Calculated properties

α-quartz germanium oxide, defect pair of an Y-on-Ge substitution and an Y-on-Ge substitution, charge 0, atom: Y with 7 O at 2.10 to 3.02 Å, part of the defect by r2SCAN meta-GGA -> ground-state Bader charge of Y 2.25 e
niobium trialuminide (I4/mmm), Y-on-Nb substitution by r2SCAN meta-GGA -> partial charge on yttrium from Bader analysis 1.02 e, magnetic moment on the Y atom 0 μB, trace of the relaxation volume tensor 13.4 Å^3, nearest Y–Al separation 2.78 angstrom
zirconium monocarbide (Fm-3m), Y diffusion by exchange with a vacancy, substituting for Zr, as a complex with a vacant Zr site by r2SCAN meta-GGA -> q$_{Bader}$(Y) at the transition state 1.67 e, magnetic moment of Y at the transition state 0.08 μB, transition-state relaxation volume 11.3 Å^3, closest Y-C contact in the saddle-point configuration 2.34 angstrom
cubic yttrium(III) oxide, defect pair of an Al-on-Y substitution and an O monovacancy, charge state +2, at the Y site coordinated by 6 O at 2.25–2.33 Å by r2SCAN meta-GGA -> QTAIM charge of a single Y atom 4.1 Å away from the defect centre 2.19 e, QTAIM charge of a single Y atom 4.4 Å away from the defect centre 2.21 e
Nb4N3 (I4/mmm), Y migration by the vacancy mechanism, on Nb's site, paired with a vacancy of Nb by r2SCAN meta-GGA -> Bader charge on Y in the most stable configuration 1.71 e, magnetic moment of Y in the lowest-energy state 0 μB, defect relaxation volume in the ground state 3.3 Å^3, shortest Y–N interatomic distance in the most stable configuration 2.28 angstrom
ordered Hf$_{0.5}$Zr$_{0.5}$O$_2$ (Pc), defect pair of an Y-on-Zr substitution and an Y-on-Zr substitution, polar orthorhombic phase, Hf and Zr in alternate (001) planes, charge 0, atom: Y with 8 O at 2.11 to 2.91 Å, part of the defect by r2SCAN meta-GGA -> ground-state Bader charge of Y 2.24 e
baddeleyite-type hafnium dioxide, defect pair of a Lu-on-Hf substitution and an Y-on-Hf substitution, charge 0, atom: Y with 7 O at 2.16 to 3.02 Å, part of the defect by r2SCAN meta-GGA -> ground-state Bader charge of Y 2.22 e
titanium monosilicide (Pnma), Y-on-Ti substitution by r2SCAN meta-GGA -> partial charge on yttrium from Bader analysis 1.39 e, magnetic moment on the Y atom 0 μB, trace of the relaxation volume tensor 13.1 Å^3, nearest Y–Si separation 2.67 angstrom, nearest Y–Ti separation 3.21 angstrom
wurtzite aluminium nitride (P6$_3$mc), defect pair of a Ge-on-Al substitution and an Y-on-Al substitution, charge +1, atom: Y with 5 N at 2.14 to 2.90 Å, part of the defect by r2SCAN meta-GGA -> ground-state Bader charge of Y 1.97 e